When Rh incorporated on the Si sublattice (Rh_Si) in alpha-Si3N4 (6c Wyckoff site, 4 N neighbors, mean distance 1.74 Å) is calculated with DD-RSH-CAM (remark: this charge state isn't settled), the nearest-neighbour Rh–N distance, charge state -2 is 2.02 Å, the Rh displacement from the ideal lattice site, charge state -2 is 0.15 Å, the nearest-neighbour Rh–N distance, charge state -4 is 2.07 Å, the Rh displacement from the ideal lattice site, charge state -4 is 0.65 Å, the nearest-neighbour Rh–N distance, charge state -5 is 2.05 Å and the Rh displacement from the ideal lattice site, charge state -5 is 0.81 Å. We ran HSE06 (partly with r2SCAN force constants) + T-matrix and Boltzmann transport on H at an interstitial site (H_i) in InN (1×10²⁰ cm⁻³ of defects in the +1 charge state, neglecting phonon-carrier scattering) (remark: the same calculation in r2SCAN missed its lab check on dopants that give free carriers; the defect's scattering is probably a little low; from a small supercell, whose images affect the defect strongly; rough, as an atom is too loosely held to be harmonic) and found that its mean phonon scattering rate at 0.5 THz due solely to defect-induced IFC changes is 0.013 ns⁻¹, its mean phonon scattering rate at 1 THz due solely to defect-induced IFC changes is 0.25 ns⁻¹, its mean phonon scattering rate at 1.5 THz due solely to defect-induced IFC changes is 2.0 ns⁻¹, its mean phonon scattering rate at 2 THz due solely to defect-induced IFC changes is 17 ns⁻¹, its mean phonon scattering rate at 3 THz due solely to defect-induced IFC changes is 45 ns⁻¹ and its mean phonon scattering rate at 4 THz due solely to defect-induced IFC changes is 34 ns⁻¹. We ran rev-vdW-DF2 on the reaction BH2OC(CH3)(CHC(CH3)(O))* → BHOC(CH3)(CHC(CH3)(O))* + H* on Ni(111) and found that its B-H separation at the saddle point for the dissociating bond is 1.74 Å, its absolute value of the transition-state imaginary frequency, frozen slab is 544 cm-1, its transition-state net Bader charge of the adsorbate is -0.72 e and its zero-point vibrational energy correction to the forward reaction barrier is -0.09 eV. When an In atom (neighbours O at 2.08, 2.10, 2.10, 2.14 and 2.33 Å; nearest metal Zn at 3.13 Å; 2.52 Å from the defect) at an O vacancy (charge +1; the missing O was bonded to 4 In; nearest metals In at 1.7 Å, In at 2.4 Å, In at 2.5 Å, In at 2.8 Å and Zn at 3.6 Å) in amorphous In-Zn oxide (In:Zn = 2:1) is calculated with HSE06 on r2SCAN geometries (remark: not checked against measurements; a learned potential made the glass; it may ionize in a larger cell; this method's Ga and In couplings were 30 to 70% too small in two measured radicals; the isotropic part lacks core polarization; this form is never the stable one in HSE06), the Fermi contact term for ¹¹⁵In is 51.9 MHz, the principal value of A(¹¹⁵In) with the smallest magnitude is 49.2 MHz, the intermediate-magnitude principal value of the ¹¹⁵In hyperfine tensor is 49.4 MHz and the largest-magnitude principal value of the ¹¹⁵In hyperfine tensor is 57.1 MHz. When oxygen vacancy in amorphous In–Ga–Zn–O (In:Ga:Zn = 1:1:2) (162-atom model no. 3, E_F = E_CBM, chemical potential from ½O2) is calculated with HISS (remark: a learned potential made the glass; not checked against measurements), the formation energy of the most favorable site in the +2 charge state is 2.80 eV and the formation energy of the most favorable site in the 0 charge state is 2.84 eV. When TiO2 (rutile) ((111) epi film at 50% of full lattice-matching strain to RhO2, sp. gr. C2/m, ideal rutile coordinates with a ≤ b) is calculated with LDA (remark: the same calculation in r2SCAN+rVV10 missed its lab check; its symmetry isn't settled; r2SCAN+rVV10 missed a lab check of how strain shifts anatase's soft mode; undoped rutile TiO2 comes out much too soft), the soft TO mode frequency for E ∥ a is 100 cm-1, the soft-mode wavenumber along b is 100 cm-1, the ω_soft (E ∥ c) is 76 cm-1, the relative weight of the soft mode in the phonon part of the permittivity (E ∥ a) is 0.69, the relative contribution of the soft mode to the lattice dielectric constant along b is 0.69 and the c-axis soft-mode contribution normalized to the c-axis ionic dielectric constant is 0.51. When an m-ZrO2 (111) slab in vacuum (P21/c, 5 cation layers) (1 O per face in a 49 Å² surface unit cell, each replaced with 2 Cl) is calculated with r2SCAN+rVV10 (remark: not checked against measurements), the surface excess stress parallel to the cell edge of length 7.33 Å (positive values indicate tension) is 2.13 N/m, the τ_⊥ (surface stress normal to the 7.33 Å cell edge, tension positive) is 1.11 N/m and the shear surface stress abs(f_12) (axis 1 along the 7.33 Å lattice vector) is 0.73 N/m. We ran DD-r2SCAN on Fe incorporated on the Si sublattice (Fe_Si) in quartz (SiO2) [P3221, trigonal] (total magnetic moment 5 μB for q = -1 and 4 μB for q = -2) (remark: such values missed their lab check) and found that its vertical photoluminescence energy for electron capture at charge -1 is 0.38 eV, its Franck-Condon photoionization energy for electron release from charge -2 is 2.96 eV, its photon energy of vertical emission on hole capture at charge -2, if radiative is 7.62 eV and its Franck-Condon photoionization energy for hole release from charge -1 is 10.20 eV. When a single Na atom on free-standing graphene with a single C vacancy (biaxial tension, 6%) is calculated with RPBE on r2SCAN+rVV10 geometries (remark: the same calculation in r2SCAN+rVV10 missed its lab check), the binding energy at the most stable site, relative to the free atom (positive = bound) is 2.23 eV and the most favourable site energy, adatom on the perfect sheet taken as zero is -1.23 eV. We ran one-shot HSE06 on r2SCAN+rVV10 orbitals and geometries on a free-standing (-111) film of 6 cation layers cut from monoclinic (P21/c) HfO2 (bare, doped with 2 Sc for Hf and 1 O vacancy per 44 Å² cell, dopants in the middle layers) (remark: not checked against measurements) and found that its solution energy (taking up bixbyite Sc2O3 and giving off monoclinic HfO2) is 0.736 eV per Sc. We ran LAK on r2SCAN geometries on SnO2 (P42/mnm) with a substitutional fluorine concentration of 1.7×10²¹ cm⁻³ (3.12% of the oxygen positions) (neutral dopants arranged periodically, fixed undoped r2SCAN cell, without spin-orbit interaction) (remark: not checked against measurements) and found that its electron–dopant coupling strength (RMS matrix element × cell volume, Δk = 0.82 Å⁻¹, 1.90 eV from the CB edge) is 38 eV Å³. We ran LDA on polar o-Hf0.5Zr0.5O2 with 3.12% of the cations replaced by Mg and 1.56% of the O sites left vacant as compensation ((001) film, ε_xx = ε_yy = 0%, single SQS cell (Zr16Hf15MgO63)) (remark: not checked against measurements) and found that its ⟨ε^S⟩, static relative permittivity is 22.8, its static dielectric constant normal to the film at fixed strain is 24.0, its average ion-clamped dielectric constant ε_∞ is 5.25, its static dielectric constant along the long a axis at fixed strain is 19.9, its static dielectric constant along b at fixed strain is 24.5 and its low-frequency dielectric constant along [001], the polar axis, at constant strain is 24.0.